Computed values

We ran r2SCAN on Y3As2P (P-3m1) and found that its colour CIELAB (L*) is 66, its colour CIELAB (a*) is 1, its colour CIELAB (b*) is 0.00 and its colour CIELAB (C*) is 1.
We ran r2SCAN on SrAg3Ga3 (R-3m) and found that its colour CIELAB (L*) is 87, its colour CIELAB (a*) is -1, its colour CIELAB (b*) is 2 and its colour CIELAB (C*) is 2.
When PuGa (Immm) is calculated with r2SCAN, the colour CIELAB (L*) is 79, the colour CIELAB (a*) is 2, the colour CIELAB (b*) is 4 and the colour CIELAB (C*) is 4.
We ran r2SCAN on Ag8Zn2Ga (C2/m) and found that its colour CIELAB (L*) is 91, its colour CIELAB (a*) is 2, its colour CIELAB (b*) is 7 and its colour CIELAB (C*) is 7.
We ran r2SCAN on Li2Ag2Au2InAl (P-4m2) and found that its colour CIELAB (L*) is 83, its colour CIELAB (a*) is 14, its colour CIELAB (b*) is 7 and its colour CIELAB (C*) is 15.
We ran r2SCAN on Sc4Ir2In5 (P2/m) and found that its colour CIELAB (L*) is 79, its colour CIELAB (a*) is 0.00, its colour CIELAB (b*) is 6 and its colour CIELAB (C*) is 6.
We ran r2SCAN+rVV10 on TaTe2 (Pnma) and found that its colour CIELAB (L*) is 66, its colour CIELAB (a*) is 6, its colour CIELAB (b*) is 2 and its colour CIELAB (C*) is 6.
We ran r2SCAN on NbAs (P6_3/mmc) and found that its colour CIELAB (L*) is 78, its colour CIELAB (a*) is 0.00, its colour CIELAB (b*) is 2 and its colour CIELAB (C*) is 2.
When FeCo2Ni (P4/mmm) is calculated with r2SCAN, the colour CIELAB (L*) is 82, the colour CIELAB (a*) is 1, the colour CIELAB (b*) is 5 and the colour CIELAB (C*) is 5.
We ran r2SCAN on Ca2Al2Ge3 (C2/m) and found that its colour CIELAB (L*) is 71, its colour CIELAB (a*) is -2, its colour CIELAB (b*) is -5 and its colour CIELAB (C*) is 5.
When ErRh2B2C (I4/mmm) is calculated with r2SCAN, the colour CIELAB (L*) is 76, the colour CIELAB (a*) is 0.00, the colour CIELAB (b*) is -1 and the colour CIELAB (C*) is 1.
When AcMg6In2 (P4/mmm) is calculated with r2SCAN, the colour CIELAB (L*) is 88, the colour CIELAB (a*) is 1, the colour CIELAB (b*) is -1 and the colour CIELAB (C*) is 2.
We ran r2SCAN+rVV10 on Ag2BiSbTe4 (I-4m2) and found that its colour CIELAB (L*) is 85, its colour CIELAB (a*) is 1, its colour CIELAB (b*) is -3 and its colour CIELAB (C*) is 4.
We ran r2SCAN on Ca6In2NF (Fm-3m) and found that its colour CIELAB (L*) is 61, its colour CIELAB (a*) is 4, its colour CIELAB (b*) is -14 and its colour CIELAB (C*) is 15.
When Na2Ag2HfTe4 (C2/m) is calculated with r2SCAN+rVV10, the colour CIELAB (L*) is 67, the colour CIELAB (a*) is -2, the colour CIELAB (b*) is 9 and the colour CIELAB (C*) is 9.
When HfP (R3m) is calculated with r2SCAN, the colour CIELAB (L*) is 76, the colour CIELAB (a*) is -2, the colour CIELAB (b*) is 8 and the colour CIELAB (C*) is 8.